Compound, Symmetry, measured, Functional, Result
orthorhombic ScNiGe, No. 62, -, r2SCAN, electrical resistivity along the a axis at 300 K 42 μΩ·cm; electrical resistivity along the b axis at 300 K 21 μΩ·cm; c-axis resistivity at 300 K 51 μΩ·cm
hexagonal NaPt₃B, No. 191, -, PBEsol + spin-orbit coupling, electrical resistivity along the a axis at 300 K 10 μΩ·cm; c-axis resistivity at 300 K 7.5 μΩ·cm
tetragonal ZrAgSn₂, No. 129, -, r2SCAN, electrical resistivity along the a axis at 300 K 26 μΩ·cm; c-axis resistivity at 300 K 45 μΩ·cm
tetragonal LuAu₄, No. 87, -, PBEsol + spin-orbit coupling, electrical resistivity along the a axis at 300 K 11 μΩ·cm; c-axis resistivity at 300 K 10 μΩ·cm
Ti5Ru4Zn, P4/mmm, -, r2SCAN, electrical resistivity along the a axis at 300 K 13 μΩ·cm; c-axis resistivity at 300 K 33 μΩ·cm
tetragonal BaAuGe₃, No. 107, -, r2SCAN, electrical resistivity along the a axis at 300 K 15 μΩ·cm; c-axis resistivity at 300 K 76 μΩ·cm
orthorhombic TiGe, No. 62, resistivity 152.2 μΩ cm (298 K), r2SCAN, electrical resistivity along the a axis at 300 K 32 μΩ·cm; electrical resistivity along the b axis at 300 K 30 μΩ·cm; c-axis resistivity at 300 K 29 μΩ·cm
hexagonal LaPdTl, No. 189, -, r2SCAN, electrical resistivity along the a axis at 300 K 91 μΩ·cm; c-axis resistivity at 300 K 50 μΩ·cm
BaIrAl2, Cmcm, -, PBEsol + spin-orbit coupling, electrical resistivity along the a axis at 300 K 32 μΩ·cm; electrical resistivity along the b axis at 300 K 120 μΩ·cm; c-axis resistivity at 300 K 37 μΩ·cm
tetragonal CaNi₂P₂, No. 139, -, r2SCAN, electrical resistivity along the a axis at 300 K 18 μΩ·cm; c-axis resistivity at 300 K 9.6 μΩ·cm
rhombohedral Ca₃Ni₇Zn₂, No. 166, -, r2SCAN, electrical resistivity along the a axis at 300 K 31 μΩ·cm; c-axis resistivity at 300 K 44 μΩ·cm
tetragonal TbCu₄Al₈, No. 139, -, r2SCAN, electrical resistivity along the a axis at 300 K 14 μΩ·cm; c-axis resistivity at 300 K 13 μΩ·cm
Mg3RhAu2In3, P-62m, -, r2SCAN, electrical resistivity along the a axis at 300 K 12 μΩ·cm; c-axis resistivity at 300 K 25 μΩ·cm
hexagonal ThHg₂, No. 194, -, PBEsol + spin-orbit coupling, electrical resistivity along the a axis at 300 K 64 μΩ·cm; c-axis resistivity at 300 K 110 μΩ·cm
tetragonal LaSbTe, No. 129, -, PBEsol + spin-orbit coupling, electrical resistivity along the a axis at 300 K 29 μΩ·cm; c-axis resistivity at 300 K 73 μΩ·cm
orthorhombic Hf₂TiN, No. 71, -, r2SCAN, electrical resistivity along the a axis at 300 K 17 μΩ·cm; electrical resistivity along the b axis at 300 K 45 μΩ·cm; c-axis resistivity at 300 K 39 μΩ·cm